Simulation summary

the N + Ru system (two neutral atoms in free space) (lowest electronic state found, positive when Ru carries the partial positive charge) was studied in scalar-relativistic r2SCAN, where its dipole moment (1 Å apart) equals -2.07 D, its dipole moment (1.1 Å apart) equals -1.34 D, its dipole moment (1.2 Å apart) equals -0.58 D, its dipole moment (1.3 Å apart) equals 0.16 D and its dipole moment (1.4 Å apart) equals 0.86 D. Within ωB97M-V//ωB97X-D3(BJ), gaseous GaMe2(OiPr) (name: isopropoxodimethylgallium) is found to have a change in the cation's energy on relaxing from the neutral's geometry of -0.80 eV. the gas-phase ion-pair formation e⁻ + YCl2(NHMe) → YCl(NHMe)⁺ + Cl⁻ + e⁻ was studied in PBE0-D3(BJ)//ωB97X-D3(BJ) (remark: not checked against measurements), where its thermochemical threshold energy at 0 K equals 7.68 eV. the gas-phase dissociative ionization e⁻ + AlCl(NEt2) → AlCl⁺ + NEt2 + 2 e⁻ was studied in CCSD(T)//ωB97X-D3(BJ) (remark: not checked against measurements), where its thermochemical threshold energy at 0 K equals 11.13 eV. Within rev-vdW-DF2 on r2SCAN+rVV10 geometries, H/1H-WS<sub>2</sub> (one H atom, free-standing monolayer, one top-side V_S) (permeation TS) is found to have a net spin moment of 1 μB. an isolated pair of neutral He and Cd atoms (lowest electronic state found, spin-unrestricted) was studied in scalar-relativistic r2SCAN, where its net number of unpaired spins (0.7 Å apart) equals 0.00, its net number of unpaired spins (0.8 Å apart) equals 0.00, its net number of unpaired spins (0.9 Å apart) equals 0.00, its net number of unpaired spins (1 Å apart) equals 0.00, its net number of unpaired spins (1.1 Å apart) equals 0.00 and its net number of unpaired spins (1.2 Å apart) equals 0.00. Ga<sub>2</sub>MgSc<sub>2</sub> (P4/mbm) (structure optimized with r2SCAN) was studied in r2SCAN meta-GGA, where its product ρλ of resistivity and mean free path (constant mean free path, along a) equals 22.1 ×10⁻¹⁶ Ω m², its product ρλ of resistivity and mean free path (constant mean free path, along c) equals 11.1 ×10⁻¹⁶ Ω m² and its product ρλ of resistivity and mean free path (constant mean free path, from the conductivity's mean over directions) equals 16.7 ×10⁻¹⁶ Ω m². Within rev-vdW-DF2, the surface reaction CH3CNCH* → CH3CNC* + H* on the Ni-terminated δ-Ni2Si(100) surface (axes b < a < c) (remark: not checked against measurements) is found to have a reaction energy (each species adsorbed separately) of 0.18 eV. the dissociation of adsorbed CO<sub>2</sub> into adsorbed CO and O on Ru(0001) was studied in r2SCAN+rVV10//rev-vdW-DF2 (remark: the same calculation in rev-vdW-DF2 missed its lab check), where its activation barrier from the adsorbed reactant equals 0.40 eV and its energy of the transition state relative to the gas-phase reactant equals -0.34 eV. A surface Mo atom (bonded to H and 10 Mo, and to N of the adsorbate; 0.1 Å above the adsorbate-free surface's top heavy atom) beside the adsorbed product of the step NH3 → NH2* + H* (NH3 dissociates at a bond to H) on bare Mo(110) (coverage 0.89 per nm²) was studied in PBEsol ΔSCF on r2SCAN+rVV10 geometries (remark: the product may have lower forms), where its core-level Mo 3d5/2 binding energy (from the Fermi level, calibrated to one measured line) equals 227.87 eV and its core-level Mo 3d5/2 binding-energy shift (relative to the substrate's own line) equals -0.03 eV. gaseous WF(OH)⁻ (quartet, anion of: fluoro(hydroxo)tungsten) was studied in PBE0-D3(BJ)//ωB97X-D3(BJ) (remark: the doublet is spin-contaminated, so the true gap may differ much), where its electronic energy of the doublet relative to the quartet equals 0.32 eV. Ge randomly substituted for Si in cobalt disilicide (CoSi<sub>2</sub>) (Fm-3m) (4% of Si sites, equivalent to 2.9 per 100 total lattice sites) was studied in GGA-PBEsol, where its density equals 5.24 g/cm³ and its volume change from the perfect crystal with as many sites (uncertain by 0.5 points or more) equals 0.5 %. Within rev-vdW-DF2//r2SCAN+rVV10, the reaction Ru(tmm)(CO)3 → Ru(tmm)(CO)2* + CO* (Ru(tmm)(CO)3 = tricarbonyl(trimethylenemethane)ruthenium) at a full inhibitor layer of methanethiol (bound by MeSH → CH3S* + ½ H2; 6.2 per nm²), less one molecule per cell, on bare TiN(100) surface (supercell area of 1.78 nm²) (remark: not checked against measurements; an unconfirmed saddle; other bonds change too) is found to have a transition-state energy (relative to the separated reactants) of 2.27 eV, an activation barrier (from the adsorbed state) of 2.43 eV and a shift of the transition-state energy by the inhibitor (inhibited less uninhibited surface, each at its best site) of 2.57 eV. Within LAK on r2SCAN geometries, an O atom (bonded to 1 In, 1 Ga and 1 Zn; 3.05 Å from the defect) at an O vacancy holding one H (charge +1; as H on metal; the missing O was bonded to 2 Ga and 1 Zn; nearest metals Ga at 1.8 Å, Zn at 2.0 Å, Ga at 2.8 Å, In at 2.9 Å and In at 3.4 Å) in InGaZnO<sub>4</sub> (amorphous) (remark: such values missed their lab check; a learned potential made the glass; includes a lasting rearrangement of the glass) is found to have a quadrupole coupling C_Q of ¹⁷O of 4.87 MHz. The band of the antisymmetric Mo-Cl stretch of Cl bonded to Mo (the lower in wavenumber of 2 such; one mode per cell) at the reacting site before the step O-MoCl4* + NH3 → O-MoCl3(NH2)* + HCl (earlier: MoCl5 binds at O-H and loses Cl as HCl) on α-cristobalite SiO2(101) with 4.9 single silanols per nm² (1.6 nm² cell) was studied in GGA-PBEsol (remark: not checked against measurements; less sure, as it couples to atoms that were held), where its infrared intensity (per cell, field normal to the surface) equals 3.8 km/mol. Within TASK on r2SCAN+rVV10 geometries, MoS<sub>2</sub> (2H polytype, P63/mmc) containing 3.7×10²⁰ P atoms per cm³ on 1% of its S lattice sites (layered crystal in bulk form, neutral dopant superlattice, r2SCAN+rVV10 cell parameters of the undoped host, SOC excluded) (remark: the same calculation in HSE06 missed its lab check) is found to have an optical effective mass (undoped host with as many holes in rigid bands) of 0.752 m_e and a unscreened plasma energy (undoped host with as many holes in rigid bands) of 0.823 eV.